{"formula": "sublimation 1/2 Ti2(C8H14NO2)2(OiPr)6(s) → TiC17H35NO5(g) (C8H14NO2 has SMILES COCCN=C(C)C=C(C)[O-])", "case": "molecular crystal, space group P-1, 1 formula unit per primitive cell, hypothetical packing copied from the Zr analogue", "xc": "rev-vdW-DF2", "remark": "this method missed its lab check on differences between like compounds; probably too high, as the crystal has no thermal expansion or disorder; a very soft mode may overstate the entropy and pressure", "solid-to-vapor entropy change at 1 bar and 298 K [J/(mol K)]": 342}
{"formula": "sublimation 1/2 In2(C4H7O3)2(Me)4(s) → InC6H13O3(g) (C4H7O3 has SMILES COC(=O)C(C)[O-])", "case": "molecular crystal, space group P21", "xc": "rev-vdW-DF2", "remark": "this method missed its lab check on differences between like compounds; probably too high, as the crystal has no thermal expansion or disorder", "solid-to-vapor entropy change at 1 bar and 298 K [J/(mol K)]": 232}
{"formula": "solid Fe(C6H8P)(C5H5) (C6H8P has SMILES PCc1cc[cH-]c1)", "case": "molecular crystal, space group P21/c, 4 formula units per primitive cell", "xc": "rev-vdW-DF2", "remark": "this method missed its lab check on differences between like compounds; probably too high, as the crystal has no thermal expansion or disorder", "solid-to-vapor entropy change at 1 bar and 298 K [J/(mol K)]": 203}
{"formula": "solid Dy(hfac)3(C4H6N2)2 (C4H6N2 has SMILES Cn1ccnc1)", "case": "molecular crystal, space group C2/c, 2 formula units per primitive cell, an ordered model of a disordered crystal", "xc": "rev-vdW-DF2", "remark": "this method missed its lab check on differences between like compounds; probably too high, as the crystal has no thermal expansion or disorder; the volume may be wrong, to judge by measurements; a very soft mode may overstate the entropy and pressure", "solid-to-vapor entropy change at 1 bar and 298 K [J/(mol K)]": 343}